When an ordered monolayer of the thiol C6H6S (R-SH → RS* + ½ H2, R = phenyl) on clean TiC(100) (surface density 3.06 molecules per nm², 2 in each cell) is calculated with rev-vdW-DF2 (remark: this kind of calculation missed its lab check; such changes were mostly too negative), the overlayer-induced change in work function ΔW is -1.44 eV.

We ran PBEsol on HSE06 geometries on the (Zr_Si + Sn_Si) complex in α-quartz silica (charge +1, spin 1/2, about C1 symmetry, nucleus: Si with 4 O at 1.59 to 1.63 Å, 3.71 Å from the atom with the most spin) (remark: the isotropic part lacks core polarization) and found that its A_iso(²⁹Si) is 3.87 MHz and its b(²⁹Si) (A∥ = a + 2b) is -0.43 MHz.

We ran HSE06 on r2SCAN geometries on an O atom (bonded to 3 In and 1 Ga at 1.92 to 2.43 Å) in amorphous In-Ga-Zn-O (In:Ga:Zn = 3:2:1) (no defects, quench #7) (remark: such values missed their lab check; a learned potential made the glass) and found that its ¹⁷O quadrupole coupling C_Q (eQV_zz/h) is -3.13 MHz.

We ran transition-state theory on RPBE with r2SCAN+rVV10's prefactor on a single molybdenum adatom on aluminum (111) subjected to 1.5% in-plane biaxial compression (remark: not checked against measurements; functionals disagree on its spin; only a scale, as the barrier is under 3 kT) and found that its hop frequency per pathway in the easiest direction at 400 °C is 2.2e+11 s⁻¹.